The (100) surface of CoNi2Al3 (Cmmm) (6.1 Å film) was studied in DFT-PBE, where its vacuum work function equals 4.98 eV.
Within DFT-r2SCAN, the (10-10) ordered Ga0.5Al0.5 surface (R-3m, rhombohedral) (film thickness 10.0 Å) is found to have a vacuum work function of 4.20 eV.